Simulation summary

formula & case & theory & remark & thermodynamic threshold (T = 0 K) [eV] \\
\hline
gas-phase ion-pair formation e⁻ + SiPhF3 → SiPhF2⁺ + F⁻ + e⁻ & - & B2GP-PLYP-D3(BJ)//ωB97X-D3(BJ) & not checked against measurements & 10.62 \\
ionizing electron–C2F3Cl collision in the gas phase that yields the CFCl cation, a neutral CF2 fragment and 2 free electrons & parent molecule: chlorotrifluoroethylene & B2GP-PLYP-D3(BJ)//ωB97X-D3(BJ) & this method's mean absolute error is over its lab check's limit & 13.60 \\
the gas-phase dissociative ionization e⁻ + GeF3Cl → GeF3⁺ + Cl + 2 e⁻ & - & CCSD(T)//ωB97X-D3(BJ) & not checked against measurements & 14.10 \\
the gas-phase dissociative electron attachment e⁻ + MoCl2Br → MoCl2⁻ + Br & - & PBE0-D3(BJ)//ωB97X-D3(BJ) & not checked against measurements & 0.97 \\
the gas-phase dissociative ionization e⁻ + WH6 → WH5 + H⁺ + 2 e⁻ & - & ωB97M-V//ωB97X-D3(BJ) & not checked against measurements & 16.14 \\
ionizing electron–SiH2(OSiH3) collision in the gas phase that yields the SiH2 cation, a neutral SiH3O fragment and 2 free electrons & - & r2SCAN-D4//ωB97X-D3(BJ) & not checked against measurements & 13.48 \\
the gas-phase dissociative electron attachment e⁻ + CoCp(N2) → CoCp⁻ + N2 & - & PBE0-D3(BJ)//ωB97X-D3(BJ) & not checked against measurements; a structure keeps a stray imaginary mode & 0.35 \\
electron-attachment-induced fragmentation of vapor-phase CFBr2 into CBr2⁻ and neutral F & - & PBE0-D3(BJ)//ωB97X-D3(BJ) & not checked against measurements & 2.35 \\
electron ionization of gaseous MoBr2(CO)3 with neutral loss of MoBr2(CO)2 to leave CO⁺ and 2 free electrons & - & B2GP-PLYP-D3(BJ)//ωB97X-D3(BJ) & not checked against measurements; a ground state's spin is unsure & 15.22 \\
dissociative electron attachment to gas-phase GeH3I yielding H⁻ and GeH2I & - & PBE0-D3(BJ)//ωB97X-D3(BJ) & not checked against measurements & 2.71 \\
the gas-phase dissociative ionization e⁻ + BF(OH) → B(OH)⁺ + F + 2 e⁻ & - & ωB97M-V//ωB97X-D3(BJ) & not checked against measurements & 14.68 \\
gas-phase dissociative ionization e⁻ + Rh(NMe2) → Rh⁺ + NMe2 + 2 e⁻ & - & r2SCAN-D4//ωB97X-D3(BJ) & not checked against measurements; an atom's spin-orbit lowering may be too small & 9.95 \\
gas-phase ion-pair formation e⁻ + ZnEtBr → ZnEt⁺ + Br⁻ + e⁻ & - & ωB97M-V//ωB97X-D3(BJ) & not checked against measurements & 7.78 \\
gas-phase dissociative electron attachment e⁻ + HfCl4(NCMe) → HfCl3(NCMe)⁻ + Cl & NCMe: acetonitrile & PBE0-D3(BJ)//ωB97X-D3(BJ) & not checked against measurements & 2.95 \\
gas-phase dissociative ionization e⁻ + Si(CH2SiMe3)F3 → Si(CH2SiMe3)F2 + F⁺ + 2 e⁻ & - & ωB97M-V//ωB97X-D3(BJ) & not checked against measurements & 24.49 \\
F⁺ fragment ion production via e⁻ + CH2FCHF2 → CH2FCHF + F⁺ + 2e⁻ in the gas phase & parent molecule: 1,1,2-trifluoroethane & CCSD(T)//ωB97X-D3(BJ) & - & 22.39 \\
gas-phase ion-pair formation e⁻ + TiCpMe → TiCp⁺ + CH3⁻ + e⁻ & - & B2GP-PLYP-D3(BJ)//ωB97X-D3(BJ) & not checked against measurements & 8.52 \\
gas-phase dissociative ionization e⁻ + SnH3(tBu) → SnH3 + tBu⁺ + 2 e⁻ & - & CCSD(T)//ωB97X-D3(BJ) & not checked against measurements & 9.40 \\
the gas-phase dissociative electron attachment e⁻ + InMe(OAc) → InMe⁻ + OAc & - & PBE0-D3(BJ)//ωB97X-D3(BJ) & not checked against measurements & 2.55 \\
CF3⁻ formation from gaseous CF3CH2OCF2CHF2 by electron-induced ion-pair dissociation, leaving CHF2CF2OCH2⁺ & parent molecule: 1,1,2,2-tetrafluoroethyl 2,2,2-trifluoroethyl ether & B2GP-PLYP-D3(BJ)//ωB97X-D3(BJ) & not checked against measurements & 10.13 \\
TeO(OH)⁺ + O + 2e⁻ channel in electron ionization of gaseous TeO2(OH) & - & ωB97M-V//ωB97X-D3(BJ) & not checked against measurements & 11.28 \\
the gas-phase ion-pair formation e⁻ + Ga(MeCp)Me → GaMe⁺ + MeCp⁻ + e⁻ & - & PBE0-D3(BJ)//ωB97X-D3(BJ) & not checked against measurements & 7.40 \\
SiHCl2⁺ + I + 2e⁻ channel in electron ionization of gaseous SiHCl2I & - & r2SCAN-D4//ωB97X-D3(BJ) & not checked against measurements & 10.96 \\
gas-phase dissociative electron attachment e⁻ + Rh(Me-amd)(C2H4)2 → Rh(C2H4)2 + Me-amd⁻ & Me-amd: N,N'-dimethylacetamidinato & r2SCAN-D4//ωB97X-D3(BJ) & not checked against measurements & 1.72 \\